First-principles data

compound, space group, method, result
C₁₃H₉CdNO₄, "C2/c, monoclinic", r2SCAN+rVV10, electron density of states mass 10 m_e; effective density of conduction states at 300 K 7.9e+20 per cm³; distance to the next conduction band 0.00 eV; hole mass 15 m_e; hole density of states mass 10 m_e; effective density of valence states at 300 K 8e+20 per cm³
RuSrBaO₄, "I4mm, tetragonal", r²SCAN, unscreened plasma energy of free electrons 2.41 eV; least unscreened plasma energy over polarisations 0.51 eV; lowest plasmon 1.25 eV; width of clear window above plasmon 0.80 eV; sunlight absorbed by an opaque piece 74 %; daylight through a 10 nm film 77 %